DFT results

* elementary step cyclo[CCH2CH2CHCCHCH2CH]* → cyclo[CCHCH2CHCCHCH2CH]* + H* on the Pt(111) surface: RPBE//rev-vdW-DF2 (remark: not checked against measurements) reaction energy (each species adsorbed separately) 0.09 eV
* the reaction Ni(tmeda)Cl* → Ni(tmeda)* + Cl* on Al-terminated NiAl(100), tmeda: tetramethylethylenediamine: RPBE//rev-vdW-DF2 (remark: this method puts whole depositions too far uphill) reaction energy (each species adsorbed separately) -0.14 eV
* the reaction Sc(CH3C(O)CHC(CH2)O)(acac)2* → Sc(acac)2* + CH3C(O)CHC(CH2)O* on Sc/Si-terminated ScSi(010) (axes c < a < b), acac: acetylacetonate: optB88-vdW//rev-vdW-DF2 (remark: this method puts whole depositions too far uphill) reaction energy (each species adsorbed separately) -0.93 eV
* the reaction Ta(CH3)(NH3)Cl2* → Ta(NH3)Cl2* + CH3* on N-terminated ε-TaN(10-11): r2SCAN+rVV10//rev-vdW-DF2 (remark: this method puts whole depositions too far uphill) reaction energy (each species adsorbed separately) -0.30 eV
* loss of one O atom from adsorbed MoOI2 to the surface, forming MoI2* and O*, on Si-terminated Mo5Si3(110): r2SCAN+rVV10//rev-vdW-DF2 (remark: this method puts whole depositions too far uphill) reaction energy (each species adsorbed separately) -0.88 eV
* hydroxylated hexagonal La2O3(0001) surface with 10.0 OH/nm², reaction OH* + phenol → OPh* + H2O (surface group's replacement), 1.20 nm² slab cell: r2SCAN+rVV10 (remark: not checked against measurements; the product isn't quite the equation's) reaction energy (from the separated reactants to the separated products) -0.62 eV, reaction energy (from the separated reactants to the adsorbed products, before desorption) -1.32 eV, desorption energy of the gaseous product 0.71 eV
* reaction CH3OH* → CH3* + OH* on Ir(211) precovered with 1.6 (MeCp) per nm², simulation cell of 1.82 nm² in the surface plane: rev-vdW-DF2 (remark: not checked against measurements) reaction energy (each species adsorbed separately) -1.14 eV
* the reaction SiCl2F2* → SiCl2F* + F* on Co/Si-terminated CoSi2(110): optB88-vdW//rev-vdW-DF2 (remark: not checked against measurements) reaction energy (each species adsorbed separately) -0.48 eV
* amorphous InGaZnO4, reaction Zn-O + NH3 → Zn-NH2 + H-O of one molecule with one Zn-O bond, at one 1.97 Å bond picked as typical, with the attacked Zn bonded to 5 O, and the leaving O to 1 Zn and 3 In at angles of 92°, 115° and 139° to the bond: r2SCAN+rVV10 (remark: this method missed its lab check on reaction energies; a learned potential made the glass; other bonds change too; the search is unsure in glasses with a metal; the attacked bond doesn't fully break) reaction energy (from the free gas and the empty glass, negative if favourable) 1.43 eV
* Al(CH3O)–H bond-breaking step AlH(CH3O)* → Al(CH3O)* + H* on Al-terminated D023-ZrAl3(110): rev-vdW-DF2 (remark: this method puts whole depositions too far uphill) reaction energy (each species adsorbed separately) 0.42 eV
* Al(CH3)3I* → Al(CH3)3* + I* step on the (101) face of Al/Cu-terminated θ-CuAl2: RPBE//rev-vdW-DF2 (remark: this method puts whole depositions too far uphill) reaction energy (each species adsorbed separately) -0.20 eV
* Al(CH3CH(CH2)CH3)2Cl(ad) → Al(CH3CH(CH2)CH3)2(ad) + Cl(ad) on Ni2Al3(10-11) (Al-terminated): r2SCAN+rVV10//rev-vdW-DF2 (remark: this method puts whole depositions too far uphill) reaction energy (each species adsorbed separately) -0.28 eV